DFT results

When Ag5Cl8 (C2/m) is calculated with r2SCAN+rVV10, the density of states at the Fermi level is 0.44 per eV per atom.
When Al2InAu7 (I4/mmm) is calculated with r²SCAN, the density of states at the Fermi level is 0.25 per eV per atom.
We ran r²SCAN on IrCoWV (Pmmm) and found that its density of states at the Fermi level is 0.75 per eV per atom.
We ran r²SCAN on Zn2Pd4Sr3 (C2/m) and found that its density of states at the Fermi level is 0.43 per eV per atom.
We ran r²SCAN on Sn2RuCa (Cmcm) and found that its density of states at the Fermi level is 0.51 per eV per atom.
We ran r²SCAN on Zr8Sc3 (C2/m) and found that its density of states at the Fermi level is 1.51 per eV per atom.
When Sn4AlLa2Li3 (P-4m2) is calculated with r²SCAN, the density of states at the Fermi level is 0.091 per eV per atom.
When Fe14GaGe (Cmmm) is calculated with r²SCAN, the density of states at the Fermi level is 0.53 per eV per atom.
We ran r2SCAN+rVV10 on ZrMnTe4 (P2/m) and found that its density of states at the Fermi level is 0.46 per eV per atom.
When Y2Au3ZnAl4 (P-4m2) is calculated with r²SCAN, the density of states at the Fermi level is 0.38 per eV per atom.
When VMn2Rh3 (Pmmm) is calculated with r²SCAN, the density of states at the Fermi level is 0.56 per eV per atom.
When IrRhTi (P63/mmc) is calculated with r²SCAN, the density of states at the Fermi level is 0.49 per eV per atom.
We ran r²SCAN on LaScCu3 (Cmcm) and found that its density of states at the Fermi level is 0.82 per eV per atom.
We ran r²SCAN on Fe4Sc3Ge2Si2 (Immm) and found that its density of states at the Fermi level is 0.62 per eV per atom.
When Zr4Ru7As6 (Im-3m) is calculated with r²SCAN, the density of states at the Fermi level is 0.48 per eV per atom.
When AgPt5Sc4 (P4/mmm) is calculated with r²SCAN, the density of states at the Fermi level is 0.35 per eV per atom.